Computed values

## (100)-oriented intermetallic La4Y4Sc surface (I4/mmm), thickness t = 10.6 Å
PBEsol+SOC results
work function Φ: 3.0 eV

## Sr4SeTe3 (Cmmm)
PET-OMAD-S (machine-learned potential) results
bulk modulus K: 38 GPa

## Zr5Ru4Ni (P4/mmm), (110) surface, 9.1 Å film
DFT-PBEsol results
work function Φ: 4.2 eV

## intermetallic Y3PtIn3Sn2 (P-62m)
MACE-MPA-0 (machine-learned potential) results
Voigt–Reuss–Hill shear modulus: 26.80 GPa
isotropic Young's modulus in the Voigt–Reuss–Hill (VRH) scheme: 71.10 GPa
C11: 98.40 GPa
C12: 61.49 GPa
C13: 47.96 GPa
C33: 103.4 GPa

## YSO (Cmce), neutral O monovacancy, 36-atom supercell
r2SCAN+rVV10 results
calculated electronic gap between occupied and empty levels: 0.489 eV

## intermetallic Ag3CuAl2 (P3m1), Ga at the Al position (site 2 of 2), 1 in every 8 substituted
hybrid DFT (HSE06) results
substitution energy E_sub: 0.1 eV

## intermetallic Sr5Ag2Zn (Fmmm), Y at the Sr position (9-fold site), 1 in every 20 substituted
optB88-vdW results
remark: doubtful: it includes the strain energy of another functional's geometry
substitution energy E_sub: 0.6 eV

## cesium calcium manganese chloride (CsCaMnCl6) (C2)
DFT (r2SCAN) results
magnetic moment per atom: 0.4 μB/atom

## Pt3NiO8, neutral O vacancy (next to 1 Ni and 2 Pt) in a sheet, 36-atom cell
hybrid DFT (HSE06) results
valence band maximum below the vacuum level: 8.2 eV

## intermetallic Ba2Rh (P42/mnm), neutral native Ba interstitial, 24-atom supercell
DFT (r2SCAN) results
D(E) averaged from about 0.4 eV below to about 0.4 eV above E_F: 0.714 states/eV per atom

## PtGeS2Se (C2/m), neutral antisite S on the Ge sublattice, 30-atom supercell
r2SCAN+rVV10 results
mean outward NN displacement Δr around the defect: 0.098 Å
maximum host-atom displacement Δr_max: 0.633 Å

## In3Al2PAs4 (Imm2)
GAM results
calculated bandgap: 0.8 eV